Compound & Space group & Functional & Remark & Electron band mass [m0] \\
\hline
CsRbCdMg2O4 & Cm & DFT (r2SCAN) & - & 0.36 \\
trigonal Mg$_2$SCl$_2$ & P$\bar{3}$m1, no. 164 & r2SCAN+rVV10 & - & 0.49 \\
tetragonal In$_5$Ga$_2$N$_7$ & I$\bar{4}$m2, no. 119 & DFT (r2SCAN) & doubtful: the gap is so narrow that the bands may be inverted & 0.04 \\
rhombohedral ordered ZrS$_{0.5}$Se$_{0.5}$Te & R3m, No. 160 & hybrid DFT (HSE06) & - & 0.87 \\